Computed values

crystal & method & result \\
\hline
a Σ3 twist (110) grain boundary in Cu with S for its roomy atom & r2SCAN (relaxing) & per-defect segregation energy -0.613 eV; grain boundary energy 0.464 J m⁻²; volume expansion per unit boundary area 0.865 angstrom; specific grain boundary resistance 0.6718 fΩ m² \\
Σ13(510) GB in W with B_i (site 1) + Si_W (roomy site) & r2SCAN & per-defect segregation energy -1.67 eV; volume expansion per unit boundary area 1.11 angstrom; specific grain boundary resistance 1.257 fΩ m² \\